| Crystal | Space group | Method | Remark | Heat of formation [eV/atom] | experimental value |
|---|---|---|---|---|---|
| orthorhombic NaAgGeO3 | Pmm2 | vdW-DF | doubtful: it includes the strain energy of another functional's geometry | -1.28 | - |
| trigonal Tl2CO | P3m1 | PBEsol | - | 0.54 | - |
| rhombohedral Ti3NbC4 | R-3m | PBE | - | -0.84 | - |
| monoclinic CoNi3Si4 | Pm | PBE | doubtful: it includes the strain energy of another functional's geometry | -0.51 | - |
| HfTaC2 | R3m | PBE | - | -0.25 | - |
| hexagonal Ta2Al3C4 | P63/mmc | r2SCAN | - | -0.41 | - |
| PtTe2 | P-3m1 | LDA | doubtful: it includes the strain energy of another functional's geometry | -0.35 | formation enthalpy -14 kcal/mol (298 K) |
| trigonal ScGaAl2N4 | P3m1 | revPBE | - | -0.99 | - |